Calculated properties

compound & space group & theory & remark & total magnetic moment per atom [Bohr magnetons per atom] \\
\hline
Ta3Os2 & I4/mmm & DFT (r2SCAN) & - & 0.0 \\
IrZn3Cd8Te12 & P1 & r2SCAN+rVV10 & - & 0.0 \\
Ni3ZrGe2 & C2/m & DFT (PBEsol) & - & 0.0 \\
Ag24Sb7CS32 & Cm & r2SCANh & - & 0.0 \\
ZnPdSr2 & R3m & DFT (r2SCAN) & - & 0.0 \\
Zn8HfTi7F48 & R-3 & r2SCAN0 & - & 0.0 \\
Sn2InBi3Se8 & C2/m & r2SCAN+rVV10 & - & 0.0 \\
Ho2O3 & P-3m1 & DFT (r2SCAN) & 4f moments left out & 0.0 \\
Ti20HfPt3Ba24O72 & P3m1 & DFT (r2SCAN) & - & 0.0 \\
Ga8Al8As8P7N & P1 & r2SCANh & - & 0.0 \\
Y12Ni6Sb & Im-3 & DFT (r2SCAN) & the magnetic order is undecided & 0.1 \\
Hg5Ni2Sc4 & P2/m & DFT (r2SCAN) & - & 0.0 \\
Rh2Ge3 & P63/mmc & DFT (r2SCAN) & - & 0.0 \\
HoKO2 & R-3m & r2SCAN+rVV10 & 4f moments left out & 0.0 \\
Ga6Fe6Li & Immm & DFT (r2SCAN) & - & 0.0 \\
LaAuZnAs2 & P3m1 & r2SCAN+rVV10 & - & 0.0 \\
Al4Fe3Mn & Im-3m & DFT (PBEsol) & the magnetic order is undecided & 0.0 \\
BaNb2O6 & C2221 & hybrid DFT (HSE06) & - & 0.0 \\
Cs2Ba2C3O9 & I213 & r2SCAN+rVV10 & - & 0.0 \\
CrScTeO6 & P321 & r2SCAN+U & the magnetic order is undecided & 0.1 \\
Ni2La3B2N3 & I4/mmm & DFT (r2SCAN) & - & 0.0 \\
Sc3SiS2 & Immm & r2SCAN+rVV10 & - & 0.0 \\
Be5Cd24MgSe30 & C2 & HSEsol & - & 0.0 \\
NbHf7Mg16O32 & C2/m & DFT (r2SCAN) & the magnetic order is undecided & 0.0 \\
Ru4Ta11 & P42/mnm & DFT (PBEsol) & - & 0.0 \\
Ni2MgSr & Pmma & DFT (r2SCAN) & - & 0.0 \\
Al2GeS & I-42d & r2SCANh & - & 0.0 \\
Cd4Se3S & Pmn21 & HSE06+D3 & - & 0.0 \\
Sn7GaMg8As16 & I-4 & HSEsol & - & 0.0 \\
Rb8Na16NbSb7Se32 & I-42m & HSEsol & - & 0.0 \\
Hg3TeS2 & Cc & DFT (r2SCAN) & - & 0.0 \\
BiLa3S6 & R-3 & DFT (r2SCAN) & - & 0.0 \\